compound; space group; case; method; remark; result
Fe3Pt13; Amm2; -; DFT (r2SCAN); -; "density 18.80 g/cm³; energy above competing phases 97 meV/atom; cohesive energy 5.64 eV/atom; states at Fermi level 0.78 per eV per atom"
WB2S4; P-6m2; -; r2SCAN+rVV10; -; "density 4.70 g/cm³; energy above competing phases 37 meV/atom; cohesive energy 5.39 eV/atom"
Ga2Al4O9; P3c1; neutral O vacancy, O-rich regime; DFT (r2SCAN); -; formation energy 5.9 eV
CuHgTeI; Pmma; compare: mixture; BEEF-vdW; relaxed again to a c axis 7% longer than its try's; "formation energy in BEEF-vdW -0.121 eV per atom; spread of the formation energy over BEEF-vdW's ensemble 0.066 eV per atom; spread of the energy above the mixture of its competing phases 15 meV per atom; share of the ensemble in which it lies below the mixture of its competing phases 63 %"